Calculated properties

TiS2Cl2 in C2/m, (001) surface / r2SCAN+rVV10 / ionisation potential from a semi-local functional: 6.24 eV / electron affinity at the semilocal level: 5.20 eV
Cs2O in P-3m1, No. 164, (0001)-oriented surface / r2SCAN+rVV10 / ionisation potential from a semi-local functional: 1.67 eV / electron affinity at the semilocal level: 0.03 eV; vs measured: Cs2O (R-3m): electron affinity 0.6 eV (n-type)
MoSeBr in F-43m, (100) surface / r2SCAN+rVV10 / ionisation potential from a semi-local functional: 5.16 eV / electron affinity at the semilocal level: 4.06 eV
MgGa2S4 in P-3m1, No. 164, (0001)-oriented surface / r2SCAN+rVV10 / ionisation potential from a semi-local functional: 5.85 eV / electron affinity at the semilocal level: 4.03 eV
TlBiO2(NO3)2 in I2_12_12_1, No. 24, (010)-oriented surface / r2SCAN+rVV10 / ionisation potential from a semi-local functional: 8.57 eV / electron affinity at the semilocal level: 6.65 eV
tetragonal BiOCl, (001)-oriented surface / r2SCAN+rVV10 / ionisation potential from a semi-local functional: 7.63 eV / electron affinity at the semilocal level: 4.61 eV
AgSbF8 in P-1, No. 2, (1-10)-oriented surface / r2SCAN+rVV10 / ionisation potential from a semi-local functional: 9.73 eV / electron affinity at the semilocal level: 8.57 eV
PbZnF6 in R-3, No. 148, (01-12)-oriented surface / r2SCAN+rVV10 / ionisation potential from a semi-local functional: 10.24 eV / electron affinity at the semilocal level: 7.71 eV
ilmenite-type ZnSnO3 in R-3, (11-20) surface / r2SCAN+rVV10 / ionisation potential from a semi-local functional: 8.08 eV / electron affinity at the semilocal level: 5.88 eV
PbTiO4 in P2/c, No. 13, (010)-oriented surface / r2SCAN / ionisation potential from a semi-local functional: 7.18 eV / electron affinity at the semilocal level: 5.17 eV
TaOBr2 in C2/m, No. 12, (100)-oriented surface / r2SCAN+rVV10 / ionisation potential from a semi-local functional: 5.59 eV / electron affinity at the semilocal level: 4.44 eV
ThTe2I2 in C2/m, (001) surface / r2SCAN+rVV10 / ionisation potential from a semi-local functional: 5.58 eV / electron affinity at the semilocal level: 4.59 eV
HfZrO2(TeO3)2 in P2_1, No. 4, (100)-oriented surface / r2SCAN+rVV10 / ionisation potential from a semi-local functional: 5.91 eV / electron affinity at the semilocal level: 1.87 eV
monoclinic Pb3(PO4)2 in C2/c, (100) surface, against: CdTe / r2SCAN+rVV10 / ionisation potential from a semi-local functional: 5.60 eV / electron affinity at the semilocal level: 1.62 eV
PdS6Cl2 in Cmce, No. 64, (010)-oriented surface / r2SCAN+rVV10 / ionisation potential from a semi-local functional: 6.72 eV / electron affinity at the semilocal level: 5.80 eV
Pd2In2O7 in Fd-3m, No. 227, (110)-oriented surface / r2SCAN+rVV10 / ionisation potential from a semi-local functional: 6.42 eV / electron affinity at the semilocal level: 4.27 eV
Li2ZrI6 in R-3, No. 148, (0001)-oriented surface / r2SCAN+rVV10 / ionisation potential from a semi-local functional: 6.50 eV / electron affinity at the semilocal level: 4.50 eV
NaGe2AsCl14 in P-31c, No. 163, (0001)-oriented surface / r2SCAN+rVV10 / ionisation potential from a semi-local functional: 7.93 eV / electron affinity at the semilocal level: 6.05 eV
ZnInAlSe4 in I-4, (100) surface / r2SCAN+rVV10 / ionisation potential from a semi-local functional: 6.92 eV / electron affinity at the semilocal level: 4.95 eV
Rb2Na2In2O3 in P-1, (010) surface / r2SCAN+rVV10 / ionisation potential from a semi-local functional: 1.73 eV / electron affinity at the semilocal level: 1.13 eV
MgIn2Se4 in I-4, (100) surface / r2SCAN / ionisation potential from a semi-local functional: 6.95 eV / electron affinity at the semilocal level: 5.06 eV
CaTiBr6 in C2, No. 5, (001)-oriented surface / r2SCAN+rVV10 / ionisation potential from a semi-local functional: 7.26 eV / electron affinity at the semilocal level: 5.57 eV
chalcopyrite CuBTe2, (110)-oriented surface / r2SCAN+rVV10 / ionisation potential from a semi-local functional: 4.55 eV / electron affinity at the semilocal level: 3.31 eV
2H-PbI2, (0001)-oriented surface / r2SCAN+rVV10 / ionisation potential from a semi-local functional: 6.38 eV / electron affinity at the semilocal level: 3.80 eV